- substitutional Ti replacing Hf at the monoclinic HfO₂ (110) twin boundary, most stable site, charge 0, one solute atom per 1.15 nm²: r²SCAN shortest Ti–O interatomic distance involving the solute 1.85 Å, QTAIM charge of the Ti solute 2.34 e, Ti solute Voronoi volume 8.7 Å3